Simulation summary

We ran optPBE-vdW on ScCu4Cd (F-43m) (+2.4% biaxial strain in the (110) plane) and found that its mean density of states in a window of roughly ±0.2 eV centred on EF is 0.499 states/eV per atom, its strain energy Es is 9.510 meV per atom and its mean in-plane stress σ∥ (positive = tensile) is 4.233 GPa. We ran LDA on ZrHf2W (P4/mmm) and found that its mean density of states in a window of roughly ±0.2 eV centred on EF is 1.426 states/eV per atom and its Fermi-surface average of vF is 3.790 10⁵ m/s. We ran WC on tetragonal MgZnGa6 (P4/mmm) and found that its mean density of states in a window of roughly ±0.2 eV centred on EF is 0.346 states/eV per atom. When tetragonal ScNi2Si2 (I4/mmm) is calculated with vdW-DF-C09, the mean density of states in a window of roughly ±0.2 eV centred on EF is 0.722 states/eV per atom. We ran HISS on Hf2GaC (R-3m) (+1.5% uniaxial strain along [11-20], other dimensions held) and found that its mean density of states in a window of roughly ±0.2 eV centred on EF is 0.222 states/eV per atom, its Fermi-surface average of vF is 6.892 10⁵ m/s, its strain energy Es is 3.703 meV per atom and its uniaxial stress σ (positive in tension) is 4.791 GPa. When Lu2In2S (R-3m) is calculated with PBEsol+SOC, the mean density of states in a window of roughly ±0.2 eV centred on EF is 0.537 states/eV per atom. When In2B2PSb3 (P3m1) is calculated with optB88-vdW, the mean density of states in a window of roughly ±0.2 eV centred on EF is 0.195 states/eV per atom. We ran PBEsol+SOC on Fe2CoMn2Ni (P4mm) (on the lattice of Fe2CoPt2Ni) and found that its mean density of states in a window of roughly ±0.2 eV centred on EF is 1.491 states/eV per atom, its largest local magnetic moment (spin contribution) is 3.268 Bohr magnetons and its largest magnitude of the atomic orbital moment μL is 0.131 Bohr magnetons. When hexagonal SiPdGe (P-62m) is calculated with HISS, the mean density of states in a window of roughly ±0.2 eV centred on EF is 0.393 states/eV per atom. When tetragonal Pt2CdZn (P4/mmm) is calculated with r2SCAN+D3(BJ)-ATM+SOC, the mean density of states in a window of roughly ±0.2 eV centred on EF is 0.221 states/eV per atom and the Fermi-surface average of vF is 10.90 10⁵ m/s. We ran HSE06 on Sr4CoCuAg2N2 (I4/mmm) and found that its mean density of states in a window of roughly ±0.2 eV centred on EF is 0.353 states/eV per atom, its spin polarisation in the vicinity of the Fermi level is -17.91 % and its largest local magnetic moment (spin contribution) is 1.843 Bohr magnetons. When tetragonal zirconium monosulfide (P4/nmm) (+1.6% (110) biaxial strain, out-of-plane dimension fixed) is calculated with TM, the mean density of states in a window of roughly ±0.2 eV centred on EF is 0.699 states/eV per atom, the strain energy Es is 8.946 meV per atom and the mean in-plane stress σ∥ (positive = tensile) is 4.764 GPa. When hexagonal MoVP (P-62m) (at the lattice parameters of NbVP) is calculated with PBEsol, the mean density of states in a window of roughly ±0.2 eV centred on EF is 0.908 states/eV per atom. When tetragonal HfTiMoPt (P4mm) is calculated with r2SCAN, the mean density of states in a window of roughly ±0.2 eV centred on EF is 0.670 states/eV per atom and the Fermi-surface average of vF is 3.762 10⁵ m/s. We ran rMS-RPBEl on NiCuTe (F-43m) (-1% biaxial strain in the (001) plane) and found that its mean density of states in a window of roughly ±0.2 eV centred on EF is 0.496 states/eV per atom, its Fermi-surface average of vF is 6.159 10⁵ m/s, its strain energy Es is 1.343 meV per atom and its mean in-plane stress σ∥ (positive = tensile) is -0.981 GPa. When trigonal InB3AsSb3 (P3m1) is calculated with PBEsol, the mean density of states in a window of roughly ±0.2 eV centred on EF is 0.260 states/eV per atom, the C11 is 137.6 GPa, the C12 is 54.75 GPa, the C13 is 11.92 GPa, the C33 is 65.78 GPa and the C44 is -4.35 GPa.